DFT results

[HSE] In2B5N7 (space group Cm), Ga substituting for B (site 4 of 5), 1 in 15 (remark: doubtful: it includes the strain energy of another functional's geometry): substitution energy E_sub = 1.3 eV
[r²SCAN+SOC] ZrNb₃C₃(112̄0) (space group No. 160), 4.7 Å film: E_vac − E_F = 3.4 eV
[HSE] MgHf₁₂In₃ (space group No. 123), Zr-for-Hf substitution (site 4 of 5), 8.33% Zr: electronic density of states near the Fermi level (within about 0.4 eV) = 0.691 states/eV per atom
[r²SCAN] Sc₄NiCu₂Ga (space group No. 166), neutral Ni antisite on the Ga site, 32-atom cell: mean radial shift ⟨Δr⟩ of the defect's first neighbours (negative if inward) = -0.031 angstrom, largest host-atom relaxation distance = 0.089 angstrom